FeMnNi2 [No. 123] / DFT-LDA (remark: doubtful: the cell and its end members may not have kept one structure) / ΔE_mix vs. P4/mmm NiFe and P4/mmm NiMn: -41.96 meV/atom